* orthorhombic Nd2CuScS5 (Cmc21): HSE06 (remark: 4f levels left out) theoretical Eg^dir 1.07 eV
* monoclinic Zr4CSe5 (C2/m): r²SCAN single-crystal elastic constant C44 46.4 GPa, single-crystal elastic constant C55 37.4 GPa, single-crystal elastic constant C66 50.3 GPa, single-crystal elastic constant C15 0.7 GPa, single-crystal elastic constant C25 -6.1 GPa, single-crystal elastic constant C35 -8.9 GPa
* hexagonal LaVSi3 (P63/mmc): r²SCAN R(450 nm) 53 %, R(550 nm) 54 %, R(633 nm) 53 %, R(650 nm) 52 %
* triclinic SrCa7Mn5Ti3O23 (P1): HSE06 theoretical single-spin-channel band gap 3.78 eV